First-principles data

the elementary step SiHI3* + * → SiI3* + H* on NiSi2(111) with Si termination was studied in harmonic transition-state theory on RPBE//rev-vdW-DF2, where its log10 of the backward rate constant in s⁻¹ (300 °C, per site at unit coverages) equals 2.9 and its log10 of the reaction probability per collision from the gas (300 °C) equals -10.0.

Within r2SCAN+rVV10, H2O adsorbed on aminated monoclinic HfO2(001), with 3.8 bridging NH2 and 3.8 bridging OH per nm² (coverage 0.95 per nm², reacted: split into OH (on Hf) and H (on N), 1 O-H bond opened) (remark: not checked against measurements; the surface is metastable, as it has a lower form; other products may be lower) is found to have a reactive adsorption energy from the gas (negative if exothermic) of -1.62 eV.

Within HSE06 hybrid DFT, interstitial Mo in zinc-blende BP in F-43m (with the pure elements as reservoirs) (remark: a lower state may be missing; a hybrid suits this metal reservoir poorly; not checked against measurements) is found to have a formation energy with Fermi level in mid gap of 5.98 eV, a most stable charge with Fermi level in mid gap of 0.00 e, a formation energy with Fermi level at valence band top (charge +2) of 5.19 eV, a formation energy with Fermi level at valence band top (charge +1) of 5.28 eV and a formation energy with Fermi level at valence band top (charge 0) of 5.98 eV.

the aqueous half-reaction [Sn(C6H4O2)(OH)2(H2O)2] + 2 H⁺ + 2 e⁻ ⇌ [Sn(C6H4O2)(H2O)2] + 2 H2O (ligand, in any protonation state: catecholate) was studied in ωB97M-V/SMD//B3LYP-D4 with no outer waters (remark: this method missed its lab check; the method's mean absolute error on like measurements is 0.49 V), where its standard reduction potential vs SHE equals 0.32 V.

Within harmonic transition-state theory on rev-vdW-DF2, HCOOH* dissociation to COOH* + H* at the (111) surface of iridium (remark: this method missed its lab check on barriers) is found to have a log10 of the forward rate constant in s⁻¹ (200 °C) of 5.9, a log10 of the forward rate constant in s⁻¹ (300 °C) of 7.0, a log10 of the forward rate constant in s⁻¹ (400 °C) of 7.7, a log10 of the backward rate constant in s⁻¹ (300 °C, per site at unit coverages) of 0.7 and a log10 of the reaction probability per collision from the gas (300 °C) of -3.4.

[Ru(HO2)3(H2O)3] in aqueous solution (octahedral, doublet, ligand bound by 3 O, protonated at O ×3; ligand, in any protonation state: peroxide) was studied in ωB97M-V/SMD//B3LYP-D4 with no outer waters, where its intrinsic atomic orbital charge on Ru equals 1.26 e, its mean intrinsic atomic orbital charge per HO2 ligand equals -0.56 e, its mean intrinsic atomic orbital charge per water ligand equals 0.14 e, its intrinsic atomic orbital charge on the most positive H equals 0.436 e and its spin population on Ru equals 0.82.

the gas-phase ion-pair formation e⁻ + AlMe2(CF3) → AlMe(CF3)⁺ (rearranged) + CH3⁻ + e⁻ was studied in CCSD(T)//ωB97X-D3(BJ) (remark: not checked against measurements), where its thermochemical threshold energy at 0 K equals 9.28 eV.

Within B3LYP-D4/C-PCM, the aqueous cleavage of the B-O bond of [B(OH)2F-OSiH3]⁻ (a cluster model of borosilicate glass) by water (3 further explicit waters, in pure water, dissociative path) (remark: this method missed its lab check) is found to have a Gibbs energy rise at 25 °C (between the two points that set ωB97M-V's barrier) of 54.3 kJ/mol.

The F-H pair (F off-centre on a vacant Al site and interstitial H) in Al in Fm-3m (108-site supercell, 2.56 Å apart, sharing no host neighbours, F beside 3 Al, H beside 3 Al) was studied in RPBE on rescaled r2SCAN geometries (remark: not checked against measurements; takes r2SCAN's k-mesh correction, which is too large for this functional; may include binding to the vacancy beside F; the interaction reaches far, so further shells and periodic images may matter), where its binding energy (positive if they attract) equals 0.377 eV.

Within r2SCAN+rVV10, monoclinic (P21/c) HfO2 with La on 12.5% of the cation sites and compensating vacancies on 3.12% of the O sites, with the dopants clustered on neighbouring sites (stress-free, Hf28La4O62 cell) (remark: not checked against measurements) is found to have a shortest edge of the pseudocubic cell of 5.179 Å, a middle edge of the pseudocubic cell of 5.185 Å and a longest edge of the pseudocubic cell of 5.350 Å.

gaseous TeOBr⁺ (singlet, cation of: bromooxotellurium) was studied in ωB97X-D3(BJ), where its zero-point energy equals 0.094 eV.

The reaction SiH2Cl* → SiH2* + Cl* (further dissociation; following SiH2Cl2 → SiH2Cl* + Cl*; the grafted Si is bonded to three Rh of the surface) on pristine Rh(111) surface (A = 0.99 nm² per surface cell) was studied in r2SCAN+rVV10 (remark: r2SCAN+rVV10's magnetism here may be an artefact), where its zero-point correction to the activation barrier (from the start of the path) equals -0.02 eV and its zero-point correction to the reaction energy equals -0.02 eV.